DFT results

When Al2Ba3Bi4 in C2/c, No. 15 is calculated with r2SCAN+rVV10, the conduction-band effective mass along b is 0.19 m_0, the conduction-band effective mass at 16° from the c axis is 0.34 m_0 and the effective electron mass at 16° to the a* axis is 1.4 m_0.
When V3SiB4 in Pmmm is calculated with r2SCAN, the electric field gradient Vzz at Si is 0.64 ×10²¹ V/m² and the quadrupole asymmetry parameter for silicon is 0.61.
When I2Mn in P-3m1, No. 164 is calculated with r2SCAN+U+rVV10, the magnitude of the I quadrupole coupling constant is 70.3 MHz and the position of the highest-frequency peak in the iodine NQR spectrum is 21.1 MHz.
We ran r2SCAN on 119Sn Mössbauer spectroscopy of HfSn4V in I4/mcm, No. 140 and found that its Sn isomer shift δ (vs. CaSnO3 or SnO2) is 2.11 mm/s, its nuclear quadrupole splitting of Sn is 1.72 mm/s, its electric field gradient Vzz at Sn is -20.6 ×10²¹ V/m² and its quadrupole asymmetry parameter for tin is 0.21.
When Y4Ta2Sn3C3 in C2/c is calculated with r2SCAN, the C 2p orbital occupancy per atom is 3.3 and the C 2p-band center vs. EF (occupied states) is -3.17 eV.
We ran r2SCAN on In3Si23 in Pm-3n, No. 223 and found that its density of electronic states at εF is 0.21 per eV per atom.
We ran r2SCAN on AgGeY in F-43m, No. 216 and found that its minimum silver–germanium bond distance d_min is 2.81 Å and its minimum yttrium–silver bond distance d_min is 2.81 Å.
When In2Pd4Sc3 in P-3m1, No. 164 is calculated with r2SCAN, the ⟨V_Bader⟩(Sc) is 11.3 Å3, the ⟨V_Bader⟩(Pd) is 22.0 Å3 and the ⟨V_Bader⟩(In) is 20.0 Å3.
When AlIn2Ir2NiZr3 in Amm2, No. 38 is calculated with r2SCAN, the imaginary part of the interband dielectric function at 0.5 eV is 40, the imaginary part of the interband dielectric function at 0.75 eV is 23, the imaginary part of the interband dielectric function at 1 eV is 20, the imaginary part of the interband dielectric function at 1.25 eV is 36, the imaginary part of the interband dielectric function at 1.5 eV is 30 and the imaginary part of the interband dielectric function at 2 eV is 22.
When CaGeO6Se in P312, No. 149 is calculated with r2SCAN, the shear modulus μ is 69.0 GPa, the E is 175 GPa, the Poisson ratio (ν) is 0.27, the ρ is 4.58 g/cm^3, the bulk modulus B is 118 GPa and the universal anisotropy index A^U is 1.1.
When Ba2GaSe5Zr in Cmc21, No. 36 is calculated with r2SCAN+rVV10, the density of electronic states at εF is 0.23 per eV per atom.
When Pt6TiV in P4/mmm, No. 123 is calculated with r2SCAN, the magnitude of the spin contribution to the vanadium magnetic moment in the presence of SOC is 1.73 Bohr magnetons and the total spin magnetization with SOC is 1.60 μB per formula unit.
We ran r2SCAN on TiPd6Hg in P4/mmm and found that its smallest palladium–palladium separation d_min is 2.72 Å, its minimum titanium–palladium bond distance d_min is 2.72 Å and its minimum palladium–mercury bond distance d_min is 2.78 Å.
When Fe4Ni7Rh in P-1, No. 2 is calculated with r2SCAN, the density of electronic states at εF is 0.66 per eV per atom.
We ran r2SCAN+rVV10 on K2Bi2PaS6 in C2/m and found that its net spin moment is 0.1 μB/atom.
When CuH4NSe4W in P1, No. 1 is calculated with r2SCAN+SOC, the spin-orbit-induced spin splitting in the valence band is 66 meV, the linear-in-k valence-band spin-splitting parameter is 0.32 eV Å, the spin splitting ΔCB is 8 meV and the spin-splitting strength α in the conduction band is 0.12 eV Å.